[r2SCAN] Zn4O9As2 (P2_1/c): elastic shear modulus = 40.3 GPa, tensile modulus = 107 GPa, Poisson's ratio σ = 0.33, theoretical density = 5.15 g cm⁻³, B = 104 GPa, universal anisotropy index A^U = 0.37
[r2SCAN shifted to the HSE06 gap] Cu2Ho2O2SeS (P4mm): refractive index n (λ → ∞) = 2.54, high-frequency dielectric constant ε∞ = 6.45, real refractive index (589 nm) = 2.70, zero-frequency electronic birefringence Δn(0) = 0.096, birefringence value (Δn) at λ = 589 nm = 0.144, direct-transition absorption onset at α = 1 × 10⁴ cm⁻¹ = 2.54 eV
[r2SCAN] Ni14NbHf (P4/mmm): EFG Vzz (Hf) = 1.21 ×10²¹ V/m², Hf quadrupolar asymmetry parameter ηQ = 0.26, modulus of the hafnium nuclear quadrupole coupling e²Qq/h = 98.3 MHz, highest NQR transition frequency for Hf = 20.9 MHz, EFG Vzz (Nb) = 0.44 ×10²¹ V/m², Nb quadrupolar asymmetry parameter ηQ = 0.68
[r2SCAN+rVV10] MgCdTe2 (Pm): second-order elastic constant C11 = 34.1 GPa, second-order elastic constant C12 = 19.4 GPa, second-order elastic constant C13 = 12.0 GPa, second-order elastic constant C22 = 53.6 GPa, second-order elastic constant C23 = 16.4 GPa, second-order elastic constant C33 = 36.2 GPa
[r2SCAN+rVV10 shifted to the HSE06 gap] V2SrF12 (P-4m2): ordinary refractive index at 589 nm = 1.69, refractive index for 589 nm light polarised parallel to the c-axis = 1.66
[r2SCAN+U] PuCsF4 (Pnma): spin splitting between the valence band edges = 4.16 eV, fully spin-polarised energy range at the bottom of the conduction band = 1.60 eV
[r2SCAN+rVV10 shifted to the HSE06 gap] Al7Se10 (R32): direct-transition absorption onset at α = 1 × 10⁴ cm⁻¹ = 3.25 eV, computed onset energy in excess of the band gap Eg = 0.21 eV, direct-transition absorption onset at α = 10 × 10⁴ cm⁻¹ = 4.14 eV, direct optical absorption coefficient α at λ = 589 nm = 0.00 per μm, photovoltaic efficiency limit of a 0.5 μm film from direct optical transitions = 2.3 %
[r2SCAN+rVV10] C27H34N6RuSi3 (R3): minimum hydrogen–carbon bond distance d_min = 1.08 Å, minimum nitrogen–carbon bond distance d_min = 1.34 Å, C–C nearest-neighbor distance = 1.38 Å, minimum hydrogen–ruthenium bond distance d_min = 1.56 Å, minimum nitrogen–silicon bond distance d_min = 1.83 Å
[r2SCAN] Zn2Sr3Ge4 (C2/m): position of the reflectivity dip = 690 nm, reflectance at the local minimum of the reflection spectrum = 40 %
[r2SCAN shifted to the HSE06 gap+SOC] LaPb2KBr8 (P2/m): direct-transition absorption onset at α = 1 × 10⁴ cm⁻¹ = 3.59 eV, computed onset energy in excess of the band gap Eg = 0.31 eV, direct-transition absorption onset at α = 10 × 10⁴ cm⁻¹ = 3.78 eV, direct optical absorption coefficient α at λ = 589 nm = 0.00 per μm, photovoltaic efficiency limit of a 0.5 μm film from direct optical transitions = 1.0 %
[r2SCAN] In2Zn2Au4Sc3 (P-3m1): reflectivity (450 nm) = 56 %, reflectivity (550 nm) = 52 %, reflectivity (633 nm) = 60 %, reflectivity (650 nm) = 61 %
[r2SCAN+rVV10] NiNbRb2S4 (Fddd): minimum nickel–sulfur bond distance d_min = 2.28 Å, minimum niobium–sulfur bond distance d_min = 2.29 Å, minimum rubidium–sulfur bond distance d_min = 3.45 Å
[r2SCAN+rVV10] C14H14IMnO6 (P2_1): computed bandgap energy = 3.8 eV
[HSE06] MnH2S2O8 (P2_1/c): computed minimum direct band gap = 6.51 eV
[r2SCAN] Eu6AsO12 (R-3): number of electrons in occupied 4p states per As atom = 1.2, centre of gravity of the occupied As 4p states with respect to the Fermi energy = -5.23 eV, number of electrons in occupied 2p states per O atom = 4.8, centre of gravity of the occupied O 2p states with respect to the Fermi energy = -2.39 eV
[r2SCAN] In6Al7 (R-3m): bandwidth of hyperbolic dispersion = 0.00 eV, absorptive part ε2 of the interband dielectric function averaged from 800 to 2500 nm = 98
[r2SCAN+rVV10] Cu3Tl4Br10 (I4/mmm): formation energy = -0.7 eV atom⁻¹
[r2SCAN] Ni4Ca2Ge3As (P4mm): ε1 at 633 nm = 0.58, imaginary part of the dielectric constant at a wavelength of 633 nm = 8.8
[HSE06] CuBaF5 (C2/m): computed bandgap energy = 3.3 eV
[r2SCAN+rVV10] Ag3IrI2Cl6 (C2/m): Fermi-level DOS including spin-orbit effects = 0.70 per eV per atom
[GW (G₀W₀@HSE06)] SnHgCu2Se2S2 (C2): QP renormalization factor Z_VBM = 0.71, CBM quasiparticle weight Z = 0.75
[r2SCAN+rVV10] C16H11NO2 (P-1): minimum hydrogen–oxygen bond distance d_min = 1.03 Å, minimum carbon–hydrogen bond distance d_min = 1.08 Å, minimum carbon–oxygen bond distance d_min = 1.22 Å, minimum carbon–nitrogen bond distance d_min = 1.34 Å, C–C nearest-neighbor distance = 1.37 Å
[r2SCAN] Cu5Mg7Ca (Imm2): EFG Vzz (Ca) = 0.21 ×10²¹ V/m², Ca quadrupolar asymmetry parameter ηQ = 0.31, modulus of the calcium nuclear quadrupole coupling e²Qq/h = 0.205 MHz, highest NQR transition frequency for Ca = 0.044 MHz
[r2SCAN+U+rVV10] SrMnCl6 (C2/c): total magnetic moment per atom = 0.4 μB per atom